DFT results

LiLa2AgO2S2 [P-4m2] | r²SCAN | Bader partial charge averaged over Li sites 0.88 e | Bader partial charge averaged over Ag sites 0.18 e | Bader partial charge averaged over La sites 2.07 e | Bader partial charge averaged over O sites -1.34 e | Bader partial charge averaged over S sites -1.26 e
Rb3SnBiSb2 [Cm] | r2SCAN+rVV10 | Bader partial charge averaged over Rb sites 0.72 e | Bader partial charge averaged over Sn sites -0.11 e | Bader partial charge averaged over Bi sites -0.94 e | Bader partial charge averaged over Sb sites -0.56 e
TbCu4Au [F-43m] | r²SCAN | Bader partial charge averaged over Tb sites 1.58 e | Bader partial charge averaged over Cu sites -0.18 e | Bader partial charge averaged over Au sites -0.85 e
YZr11 [P6/mmm] | r²SCAN | Bader partial charge averaged over Y sites 1.17 e | Bader partial charge averaged over Zr sites -0.11 e
WPt4Cu [C2/m] | r²SCAN | Bader partial charge averaged over W sites 1.24 e | Bader partial charge averaged over Pt sites -0.40 e | Bader partial charge averaged over Cu sites 0.36 e
Ra4AsBr4 [C2/m] | r2SCAN+rVV10 | Bader partial charge averaged over Ra sites 1.39 e | Bader partial charge averaged over As sites -2.03 e | Bader partial charge averaged over Br sites -0.88 e
LiIrIn2 [Fm-3m] | r²SCAN | Bader partial charge averaged over Li sites 0.86 e | Bader partial charge averaged over Ir sites -1.58 e | Bader partial charge averaged over In sites 0.36 e
Cs4Pa3Si4O17 [C2/m] | r²SCAN | Bader partial charge averaged over Cs sites 0.89 e | Bader partial charge averaged over Pa sites 2.96 e | Bader partial charge averaged over Si sites 3.32 e | Bader partial charge averaged over O sites -1.51 e
CaMnPdAs2 [I-4m2] | r²SCAN | Bader partial charge averaged over Ca sites 1.45 e | Bader partial charge averaged over Mn sites 0.82 e | Bader partial charge averaged over Pd sites -0.50 e | Bader partial charge averaged over As sites -0.88 e
Ca3Y3Si4 [Amm2] | r²SCAN | Bader partial charge averaged over Ca sites 1.25 e | Bader partial charge averaged over Y sites 1.36 e | Bader partial charge averaged over Si sites -1.83 e
SrTiPd6 [P4/mmm] | r²SCAN | Bader partial charge averaged over Sr sites 1.27 e | Bader partial charge averaged over Ti sites 1.60 e | Bader partial charge averaged over Pd sites -0.48 e
Pm3AgO6 [P-1] | r²SCAN | Bader partial charge averaged over Ag sites 1.12 e | Bader partial charge averaged over Pm sites 2.19 e | Bader partial charge averaged over O sites -1.28 e